First-principles data

VOF2 (Pnn2), Mn substituting for V, 1 in 8
functional: DFT (r2SCAN)
net spin moment of the cell: 10 μB
largest spin moment on one atom: 3.399 μB

GeNb₄Se₈ (P-1), neutral Ge antisite on the Nb site (site 1 of 2), 26-atom supercell
functional: mBEEF
density of states within about 0.4 eV of the Fermi level: 0.391 states/eV per atom

La₂Te₅ (P2₁/m), P-on-Te substitution (site 5 of 5), substituted fraction x = 1/20
functional: HSE06+D3(BJ)
density of states within about 0.4 eV of the Fermi level: 0.169 states/eV per atom

C₃N₂H₄I (C2/m), 2D sheet, 2-layer-thick film
functional: DFT (LDA)
ionization potential: 5.8 eV

PtTe (P42/mmc), (101) surface, 10.2 Å film
functional: r2SCAN+SOC
remark: doubtful: the gap is so narrow that the bands may be crossed or inverted
computed smallest direct gap: 0.463 eV

Al₅Fe₄Ir (P4/mmm), (110) surface, slab thickness = 6.1 Å
functional: DFT (r2SCAN)
work function: 4.6 eV

Rb2NiBr4Cl2 (I4/mmm), Co substituting for Ni, 1 in 4
functional: hybrid DFT (HSE06)
remark: doubtful: the run may have ended in a false, metastable or unconverged electronic or spin state
computed widest gap near the Fermi level: 0.333 eV
computed gap between filled and empty levels: 0.000 eV
net spin moment of the cell: 0.500 μB
largest spin moment on one atom: 0.136 μB

Fe₃Ni₂ (Pmna)
functional: DFT (LDA)
remark: doubtful: it includes the strain energy of another functional's geometry
energy of formation: 0.1 eV per atom